Mn3Ni (space group Pm-3m)
functional: DFT (PBEsol)
remark: doubtful
frequency of the lowest Γ-point optical mode (negative values denote imaginary frequencies): 60.33 cm⁻¹

ordered CdSe0.75Te0.25 (space group P3m1), -1.5% [0001] uniaxial strain
functional: bond-order (force field)
frequency of the lowest Γ-point optical mode (negative values denote imaginary frequencies): 37.91 cm⁻¹

carobbiite (KF), (001) in-plane biaxial strain of +0.8%
functional: MACE-MPA-0 (machine-learned potential)
frequency of the lowest Γ-point optical mode (negative values denote imaginary frequencies): 154.2 cm⁻¹

WVO4 (space group P2/c)
functional: MACE-MPA-0 (machine-learned potential)
frequency of the lowest Γ-point optical mode (negative values denote imaginary frequencies): -93.92 cm⁻¹

hexagonal diamond Si, (0001) in-plane biaxial strain of +3.6%
functional: r2SCAN meta-GGA
frequency of the lowest Γ-point optical mode (negative values denote imaginary frequencies): 109.3 cm⁻¹

gamma-TiAl
functional: SevenNet-0 (machine-learned potential)
frequency of the lowest Γ-point optical mode (negative values denote imaginary frequencies): 210.7 cm⁻¹

ordered W0.5Mo0.5S2, 2D sheet, strained -0.5% along both in-plane axes
functional: Stillinger-Weber (force field)
frequency of the lowest Γ-point optical mode (negative values denote imaginary frequencies): 142.1 cm⁻¹

Ga2Ru (space group P4/mmm)
functional: DFT-LDA
frequency of the lowest Γ-point optical mode (negative values denote imaginary frequencies): 123.7 cm⁻¹

NaCl-type CsI, (001) in-plane biaxial strain of -3%
functional: r2SCAN meta-GGA
frequency of the lowest Γ-point optical mode (negative values denote imaginary frequencies): 56.16 cm⁻¹

CaMn2PAs (space group P3m1)
functional: DFT (PBE)
frequency of the lowest Γ-point optical mode (negative values denote imaginary frequencies): 118.3 cm⁻¹

MoSi2-type Cr2Al, -1% [110] uniaxial strain
functional: DFT (PBEsol)
frequency of the lowest Γ-point optical mode (negative values denote imaginary frequencies): 216.1 cm⁻¹

CdI2-type MgBr2, (0001) in-plane biaxial strain of -1%
functional: DFT-LDA
remark: doubtful
frequency of the lowest Γ-point optical mode (negative values denote imaginary frequencies): 102.2 cm⁻¹

La2NiHfO6 (space group P4/mmm)
functional: MACE-MPA-0 (machine-learned potential)
frequency of the lowest Γ-point optical mode (negative values denote imaginary frequencies): -109.3 cm⁻¹

In2AlN3 (space group Imm2), -3.6% [001] uniaxial strain
functional: DFT (PBE)
frequency of the lowest Γ-point optical mode (negative values denote imaginary frequencies): 110.1 cm⁻¹

SnTeO4 (space group Cmmm)
functional: MACE-MPA-0+D3(BJ) (machine-learned potential)
frequency of the lowest Γ-point optical mode (negative values denote imaginary frequencies): -113.2 cm⁻¹

MgZn4CdSe6 (space group C2)
functional: MACE-MPA-0 (machine-learned potential)
frequency of the lowest Γ-point optical mode (negative values denote imaginary frequencies): 52.56 cm⁻¹